| crystal | case | method | remark | result |
|---|---|---|---|---|
| antipolar Pbca-HfO2 with 18.8% of the host cations replaced by antimony and 4.69% of the oxygen sites left vacant to compensate | stress-free, one quasi-random Hf26Sb6O61 cell | r2SCAN+rVV10 | a more distorted form of the stress-free antipolar phase is lower | volume per cation site 33.93 Å³ |
| tetragonal (P42/nmc) Hf0.5Zr0.5O2:Al with Al at a cation-site fraction of 6.25% and compensating V_O at an O-site fraction of 1.56% | clamped to the polar phase's (111) plane at +2% biaxial strain, in its own lowest orientation, one quasi-random Hf15Zr15Al2O63 cell | r2SCAN+rVV10 | the tetragonal cell is distorted, and is tetragonal only on average | volume per cation site 33.55 Å³; mean in-plane stress (positive if tensile) 1.7 GPa |
| AlN, layered hexagonal, buckling suppressed by constraint, Cr dopant on 25% of cation sites | stress-free, one quasi-random Al36Cr12N48 cell | r2SCAN+rVV10 | an electronic state is unsure | volume per cation site 19.89 Å³; c/a ratio 1.234; net spin moment of the cell (from a start with parallel spins) 36 μB |
| AlN, layered hexagonal, buckling suppressed by constraint, Sc dopant on 8.33% of cation sites | clamped to the wurtzite phase's (0001) plane at -1% biaxial strain, one quasi-random Al44Sc4N48 cell | r2SCAN+rVV10 | - | volume per cation site 18.73 Å³; c/a ratio 1.437; mean in-plane stress (positive if tensile) -41.0 GPa |
| HfO2 (polar orthorhombic, No. 29) doped with La and Ta on 6.25% and 6.25% of the cation sites respectively | stress-free, one quasi-random Hf28La2Ta2O64 cell | r2SCAN+rVV10 | - | volume per cation site 33.75 Å³; mean polar displacement of the anions from their fluorite sites 0.282 Å |
| polar Pca2₁ ZrO2 containing Ni on 6.25% of cation sites together with compensating O-site vacancies on 3.12% of O sites | stress-free, one quasi-random Zr30Ni2O62 cell, uniform polarization reversal with the polar and spacer layers swapping roles | r2SCAN+rVV10 | - | volume per cation site (at the transition state) 33.80 Å³; theoretical band gap (at the transition state) 2.26 eV |
| Hf0.5Zr0.5O2:(Ga,F) in the polar Pca2₁ phase, 3.12% cation-site Ga and 1.56% anion-site F | stress-free, one quasi-random Zr16Hf15GaO63F cell, uniform polarization reversal with oxygen crossing the cation planes, through Pbcm | r2SCAN+rVV10 | - | volume per cation site (at the transition state) 32.61 Å³; theoretical band gap (at the transition state) 4.59 eV |
| wz-GaN with a cation-site In concentration of 33.3% | (0001) film at -1% biaxial strain, one quasi-random Ga32In16N48 cell | r2SCAN+rVV10 | - | volume per cation site 24.80 Å³; c/a ratio 1.650; mean internal parameter u 0.3745; mean in-plane stress (positive if tensile) -3.8 GPa |
| wurtzite GaN with B on 16.7% of the cation sites | (0001) film at -3% biaxial strain, one quasi-random Ga40B8N48 cell, uniform polarization reversal through the layered hexagonal structure | r2SCAN+rVV10 | - | volume per cation site (at the transition state) 22.71 Å³; c/a ratio (at the transition state) 1.986; theoretical band gap (at the transition state) 2.34 eV |
| antipolar Pbca-ZrO2 with 3.12% of the host cations replaced by magnesium and 1.56% of the oxygen sites left vacant to compensate | clamped to the polar phase's (111) plane at +2% biaxial strain, in its own lowest orientation, one quasi-random Zr31MgO63 cell | r2SCAN+rVV10 | - | volume per cation site 34.58 Å³; mean in-plane stress (positive if tensile) 8.0 GPa |
| polar orthorhombic (Pca2_1) ZrO2, La on 12.5% of cation sites, Ti on 6.25% of cation sites, compensating O vacancies on 3.12% of O sites | stress-free, one quasi-random Zr26La4Ti2O62 cell | r2SCAN+rVV10 | the polar phase is strongly distorted | volume per cation site 34.91 Å³; mean polar displacement of the anions from their fluorite sites 0.172 Å |
| antipolar orthorhombic (Pbca) Hf0.5Zr0.5O2 with Gd on 6.25% of the cation sites, Si on 3.12% of the cation sites and compensating vacancies on 1.56% of the O sites | stress-free, one quasi-random Zr15Hf14Gd2SiO63 cell | r2SCAN+rVV10 | - | volume per cation site 33.65 Å³ |
| ZrO2 (polar orthorhombic, No. 29) doped with Y and V on 9.38% and 9.38% of the cation sites respectively | stress-free, one quasi-random Zr26Y3V3O64 cell | r2SCAN+rVV10 | the polar phase is strongly distorted | volume per cation site 34.39 Å³; mean polar displacement of the anions from their fluorite sites 0.193 Å |
| tetragonal (P42/nmc) Hf0.5Zr0.5O2 with La on 6.25% of the cation sites and compensating vacancies on 1.56% of the O sites | clamped to the polar phase's (111) plane at +2% biaxial strain, in its own lowest orientation, one quasi-random Hf15Zr15La2O63 cell | r2SCAN+rVV10 | the tetragonal cell is distorted, and is tetragonal only on average | volume per cation site 34.63 Å³; mean in-plane stress (positive if tensile) 2.4 GPa |
| polar orthorhombic (Pca21) HfO2 with Ce on 6.25% of the cation sites | (001) film at -2% biaxial strain, one quasi-random Hf30Ce2O64 cell, uniform polarization reversal with the polar and spacer layers swapping roles | r2SCAN+rVV10 | - | volume per cation site (at the transition state) 32.70 Å³; theoretical band gap (at the transition state) 2.71 eV |
| polar Pca2₁ ZrO2 containing Fe on 18.8% of cation sites together with compensating O-site vacancies on 4.69% of O sites | stress-free, one quasi-random Zr26Fe6O61 cell, lowest unconstrained path found for polarization reversal in 32 formula units | r2SCAN+rVV10 | the saddle is unconfirmed | volume per cation site (at the transition state) 33.53 Å³; theoretical band gap (at the transition state) 1.48 eV |
| tetragonal (P42/nmc) ZrO2:Dy with Dy at a cation-site fraction of 6.25% and compensating V_O at an O-site fraction of 1.56% | stress-free, one quasi-random Zr30Dy2O63 cell | r2SCAN+rVV10 | - | volume per cation site 33.73 Å³ |
| wurtzite GaN with Li on 2.08% of the cation sites and Zr on 4.17% of the cation sites | stress-free, one quasi-random Ga45Zr2LiN48 cell, uniform polarization reversal through the layered hexagonal structure | r2SCAN+rVV10 | - | volume per cation site (at the transition state) 22.46 Å³; c/a ratio (at the transition state) 1.417; theoretical band gap (at the transition state) 1.80 eV |
| polar Pca2₁ ZrO2 containing Sr on 3.12% of cation sites together with compensating O-site vacancies on 1.56% of O sites | (111) film at -2% biaxial strain, one quasi-random Zr31SrO63 cell, uniform polarization reversal with the polar and spacer layers swapping roles | r2SCAN+rVV10 | - | volume per cation site (at the transition state) 33.82 Å³; theoretical band gap (at the transition state) 4.06 eV |
| wz-AlN with a cation-site Sc concentration of 33.3% | (0001) film at 0% biaxial strain, one quasi-random Al32Sc16N48 cell, lowest unconstrained path found for polarization reversal in 48 formula units | r2SCAN+rVV10 | - | volume per cation site (at the transition state) 23.17 Å³; c/a ratio (at the transition state) 1.543; theoretical band gap (at the transition state) 3.39 eV |
| polar orthorhombic (Pca2_1) ZrO2, Gd on 6.25% of cation sites, Sc on 6.25% of cation sites, compensating O vacancies on 3.12% of O sites | stress-free, one quasi-random Zr28Gd2Sc2O62 cell, uniform polarization reversal with oxygen crossing the cation planes, through Pbcm | r2SCAN+rVV10 | a more distorted form of the stress-free polar phase is lower; 4f levels left out | volume per cation site (at the transition state) 33.60 Å³; theoretical band gap (at the transition state) 3.69 eV |
| wurtzite Al0.75Sc0.25N:Zr with 12.5% cation-site substitution and 4.17% of cation sites vacant for charge compensation | stress-free, one quasi-random Al28Sc12Zr6N48 cell | r2SCAN+rVV10 | - | volume per cation site 23.36 Å³; c/a ratio 1.457; mean internal parameter u 0.4172 |
| Ti-doped monoclinic HfO2 (P21/c) with 12.5% of cation sites substituted | clamped to the polar phase's (001) plane at -2% biaxial strain, in its own lowest orientation, one quasi-random Hf28Ti4O64 cell | r2SCAN+rVV10 | - | volume per cation site 32.67 Å³; mean in-plane stress (positive if tensile) -9.4 GPa |
| polar Pca2₁ orthorhombic HfO2 | (001) film at -2% biaxial strain, uniform polarization reversal through the tetragonal structure | r2SCAN+rVV10 | - | volume per cation site (at the transition state) 32.23 Å³; theoretical band gap (at the transition state) 5.17 eV |
| polar Pca2₁ ZrO2 containing Y on 6.25% of cation sites together with compensating O-site vacancies on 1.56% of O sites | (111) film at +2% biaxial strain, one quasi-random Zr30Y2O63 cell, uniform polarization reversal through the tetragonal structure | r2SCAN+rVV10 | the tetragonal structure is distorted | volume per cation site (at the transition state) 34.82 Å³; theoretical band gap (at the transition state) 4.03 eV |
| polar orthorhombic (Pca2_1) Hf0.5Zr0.5O2, Al on 6.25% of cation sites, Si on 3.12% of cation sites, compensating O vacancies on 1.56% of O sites | stress-free, one quasi-random Zr15Hf14Al2SiO63 cell, lowest unconstrained path found for polarization reversal in 32 formula units | r2SCAN+rVV10 | the polar phase is strongly distorted | volume per cation site (at the transition state) 33.22 Å³; theoretical band gap (at the transition state) 4.05 eV |
| wurtzite Al0.67Sc0.33N with La on 16.7% of the cation sites | (0001) film at +1% biaxial strain, one quasi-random Al24Sc16La8N48 cell | r2SCAN+rVV10 | - | volume per cation site 26.29 Å³; c/a ratio 1.477; mean internal parameter u 0.4051; mean in-plane stress (positive if tensile) 1.9 GPa |
| GaN, layered hexagonal, buckling suppressed by constraint, Sc dopant on 33.3% of cation sites | clamped to the wurtzite phase's (0001) plane at 0% biaxial strain, one quasi-random Ga32Sc16N48 cell | r2SCAN+rVV10 | - | volume per cation site 22.76 Å³; c/a ratio 1.464; mean in-plane stress (positive if tensile) -20.3 GPa |
| polar Pca2₁ ZrO2 containing Ga on 6.25% of cation sites together with compensating O-site vacancies on 1.56% of O sites | (001) film at +3% biaxial strain, one quasi-random Zr30Ga2O63 cell | r2SCAN+rVV10 | the polar phase is strongly distorted | volume per cation site 35.21 Å³; mean polar displacement of the anions from their fluorite sites 0.198 Å; mean in-plane stress (positive if tensile) 9.9 GPa |
| tetragonal (P42/nmc) ZrO2:Bi with Bi at a cation-site fraction of 6.25% and compensating V_O at an O-site fraction of 1.56% | stress-free, one quasi-random Zr30Bi2O63 cell | r2SCAN+rVV10 | - | volume per cation site 34.05 Å³ |
| antipolar Pbca-HfO2 with 9.38% of the host cations replaced by calcium and 4.69% of the oxygen sites left vacant to compensate | stress-free, one quasi-random Hf29Ca3O61 cell | r2SCAN+rVV10 | - | volume per cation site 33.43 Å³ |
| wz-GaN with a cation-site Sc concentration of 8.33% | (0001) film at +1% biaxial strain, one quasi-random Ga44Sc4N48 cell, lowest unconstrained path found for polarization reversal in 48 formula units | r2SCAN+rVV10 | - | volume per cation site (at the transition state) 23.79 Å³; c/a ratio (at the transition state) 1.619; theoretical band gap (at the transition state) 2.24 eV |